{"formula": "TiC", "sg": "Fm-3m", "case": "Na migration by the interstitial mechanism", "xc": "optB86b-vdW on r2SCAN geometries", "remark": "not checked against measurements", "barrier to long-range 3D migration [eV]": 3.14, "highest saddle-point energy along the Na diffusion path relative to bulk Na [eV]": 10.42, "E_int − E_min, with E_int for the true interstitial and E_min for the lowest-energy form, on a host site [eV]": 2.44, "migration barrier for purely interstitial diffusion, without occupying a host lattice site [eV]": 0.78}
{"formula": "diffusion of the Al vacancy along the coincidence interface of NiAl(110) with N-terminated wurtzite AlN(000-1)", "case": "lattices matched 8:11 by surface cells, in-plane rotation 12.4°, AlN lattice strained to fit by 3.7% and -2.7%", "xc": "PBEsol", "remark": "the same calculation in r2SCAN missed its lab check; an idealized interface", "Em along [001] [eV]": 2.53, "Em along [1-10] [eV]": 2.72, "lowest activation energy for migration along the boundary minus that in the bulk [eV]": 0.62, "migration barrier in the easiest direction minus the bulk's, plus the segregation energy [eV]": -0.78}
{"formula": "AlOs", "sg": "Pm-3m", "case": "vacancy-mediated migration of Sb, on the Al sublattice, in a pair with one Al vacancy", "xc": "PBEsol on r2SCAN geometries", "remark": "not checked against measurements; an upper bound; activation energies built on it missed their lab check", "barrier to long-range 3D migration [eV]": 4.00, "highest saddle-point energy for solute jumps, relative to the most stable solute–vacancy pair [eV]": 3.77}
{"formula": "θ-Al2O3", "case": "migration of the Be interstitial, path: the lowest for long-range travel along one line, charge +2", "xc": "HSE06", "remark": "not checked against measurements", "migration barrier Em [eV]": 0.81}